{"formula": "alpha-quartz SiO2", "sg": "P3221", "case": "Nb on Si's site, net spin 1 μB at charge 0 and 2 μB at charge -1", "xc": "HSE06", "mass-weighted displacement ΔQ between the charge states (0/-1) [amu^½ Å]": 2.86, "largest displacement of an atom between the charge states (0/-1) [Å]": 0.27}
{"formula": "MoSi₂ (molybdenum disilicide)", "sg": "#139", "case": "unsupported (110) film with a thickness of 1.81 nm, made, 8 atomic planes, ordered array of 5.6 H adatoms per nm² on the upper surface", "xc": "PBEsol on rescaled r2SCAN geometries", "remark": "this method missed its lab check on elements' work functions", "work function (mean of the top and bottom faces) [eV]": 4.87}
{"formula": "gas-phase dissociation ZnEt2(OH2) → ZnEt2 + H2O", "xc": "B2GP-PLYP-D3(BJ)//ωB97X-D3(BJ)", "remark": "not checked against measurements", "bond dissociation energy at 0 K [eV]": 0.20}
{"formula": "Mg-doped wurtzite BeO with Mg on 41.7% of cation sites", "case": "unstressed, disorder represented by a single Be₂₈Mg₂₀O₄₈ quasirandom cell", "xc": "HSE06", "remark": "not checked against measurements", "longitudinal sound speed along c at open circuit [km/s]": 9.39}